Computed values

Rb2SnO2F2 (I4/mmm, no. 139), gap: HSE06; the Bethe-Salpeter equation (on r²SCAN's bands); BSE binding energy of the lowest singlet exciton 0.784 eV; energy offset ΔE of the lowest optically bright exciton from the lowest singlet state 0.000 meV; total oscillator strength of the lowest bright exciton 1.18 per nm³; oscillator strength of the first bright exciton along its strongest polarization direction 1.8 per nm³; singlet–triplet energy gap ΔEST 140.5 meV